HSE06 + SOC run on monoclinic AgCuO2 (space group C2/m), p-type carriers finished: absolute Seebeck coefficient S(T = 300 K) at doping level N = 1e+18 cm⁻³ = 683 μV/K, absolute Seebeck coefficient S(T = 300 K) at doping level N = 1e+19 cm⁻³ = 485 μV/K, absolute Seebeck coefficient S(T = 300 K) at doping level N = 1e+20 cm⁻³ = 290 μV/K, absolute Seebeck coefficient S(T = 300 K) at doping level N = 1e+21 cm⁻³ = 118 μV/K
r2SCAN run on orthorhombic ZnInCrSe4 (space group Imma) finished: Zn rms displacement from equilibrium along a, ⟨u_a²⟩^(1/2), at 298 K = 0.103 Å, square root of the b-axis mean-square displacement of Zn at 298 K = 0.113 Å, u_rms,∥c(Zn, 298 K) = 0.105 Å, In rms displacement from equilibrium along a, ⟨u_a²⟩^(1/2), at 298 K = 0.113 Å, square root of the b-axis mean-square displacement of In at 298 K = 0.099 Å, u_rms,∥c(In, 298 K) = 0.110 Å
HSE06 + SOC run on orthorhombic Cd2GeAs4 (space group Pnma), conduction electrons finished: peak thermoelectric power factor per relaxation time at 300 K = 11 ×10¹⁰ W/(m K² s), peak thermoelectric power factor per relaxation time at 600 K = 26 ×10¹⁰ W/(m K² s), peak thermoelectric power factor per relaxation time at 900 K = 38 ×10¹⁰ W/(m K² s)
r2SCAN and r2SCAN+rVV10 run on orthorhombic Sr3GeSe4 (space group Pmm2) (remark: signs depend on the cell's orientation) finished: electronic contribution to the Pockels coefficient r51 = 11.2 pm/V, electronic contribution to the Pockels coefficient r42 = 0.70 pm/V, electronic contribution to the Pockels coefficient r33 = 4.94 pm/V, electronic contribution to the Pockels coefficient r13 = 8.70 pm/V, electronic contribution to the Pockels coefficient r23 = 0.68 pm/V
r2SCAN run on hexagonal YF3 (yttrium fluoride) (space group P63/m) finished: centroid of the Y-projected phonon DOS = 201 cm-1, centroid of the F-projected phonon DOS = 307 cm-1
r2SCAN+rVV10 run on monoclinic Ag2CdSiTe2Se2 (space group C2) (remark: without LO-TO splitting) finished: top zone-centre optical mode = 401 cm-1
r2SCAN run on monoclinic RbLi2Ga2(BO3)3 (space group P2/c), T/K = 600 finished: v_median of heat carriers along the axis of smallest κ = 1.4 km s⁻¹, median relaxation time τ of the heat carriers in the most thermally resistive direction = 3.7 ps
r2SCAN + SOC run on ThReB4 (space group Cmmm) (remark: The undoped crystal's own electrons and holes change the coefficient by 10 μV/K or more up to 10²¹ per cm³ at 300 K, up to 10²¹ at 600 K and up to 10²¹ at 900 K, and the second set's often at heavier doping and lower temperature too. Those values, of which some even have their sign reversed, hang on the overlap, and on giving electrons and holes the same relaxation time. r2SCAN can close a real gap. HSE06 gives these bands no gap) finished: electrical conductivity per relaxation time σ/τ of the undoped material at 300 K = 170 ×10¹⁸ per Ω m s, electrical conductivity per relaxation time σ/τ of the undoped material at 600 K = 170 ×10¹⁸ per Ω m s, electrical conductivity per relaxation time σ/τ of the undoped material at 900 K = 170 ×10¹⁸ per Ω m s
r2SCAN+U and HSE06 run on rhombohedral BaMn(SeO4)2 (space group R-3) finished: ion-clamped dielectric constant = 3.00, ionic dielectric constant ε_ion = 5.89, refraction index = 1.73, Δn = 0.041, below-bandgap Fresnel reflectance = 0.072, electronic polarizability = 16.3 Å³ per formula unit
HSE06 + SOC run on Sr2AlO3F (space group P4/nmm), holes finished: absolute Seebeck coefficient S(T = 300 K) at doping level N = 1e+18 cm⁻³ = 592 μV/K, absolute Seebeck coefficient S(T = 300 K) at doping level N = 1e+19 cm⁻³ = 394 μV/K, absolute Seebeck coefficient S(T = 300 K) at doping level N = 1e+20 cm⁻³ = 196 μV/K, absolute Seebeck coefficient S(T = 300 K) at doping level N = 1e+21 cm⁻³ = 38 μV/K
r2SCAN+rVV10 run on rhombohedral MnPt3Se8 (space group R-3m), T/K = 600 finished: v_median of heat carriers along the axis of smallest κ = 0.98 km s⁻¹, median relaxation time τ of the heat carriers in the most thermally resistive direction = 42 ps
r2SCAN run on SbO2F (space group Cc) finished: centroid of the Sb-projected phonon DOS = 239 cm-1, centroid of the O-projected phonon DOS = 477 cm-1, centroid of the F-projected phonon DOS = 287 cm-1
r2SCAN+rVV10 and r2SCAN run on trigonal Zn2TeSe (space group P3m1) finished: maximum e_33 over all directions = 0.13 C/m2, longitudinal d_max = 2.6 pC/N, max. piezo charge constant d (shear mode) = 5.2 pC/N, hydrostatic charge coefficient d_h (absolute value) = 0.0 pC/N, largest longitudinal piezoelectric voltage constant = 30.3 mV m/N, highest thickness coupling coefficient k_t² = 0.2 %
r2SCAN run on D022 HfGa3 finished: superconducting Tc (mu* = 0.10) = 0.00 K, superconducting Tc (mu* = 0.16) = 0.00 K
HSE06 run on orthorhombic Na3IrH6 (space group Pnma) finished: ion-clamped dielectric constant = 3.08, refraction index = 1.76, Δn = 0.027, below-bandgap Fresnel reflectance = 0.075, electronic polarizability = 11.3 Å³ per formula unit
r2SCAN run on monoclinic CaAlSiO4F (space group C2/c) finished: static k value = 9